{"formula": "BN", "sg": "F-43m", "case": "vanadium (V, which isn't a vacancy) on B's site, charge +1, spin 1/2, about D2d symmetry", "xc": "r2SCAN on HSE06 geometries", "total boron spin population [electrons]": 0.08, "total nitrogen spin population [electrons]": 0.00, "total vanadium spin population [electrons]": 0.92}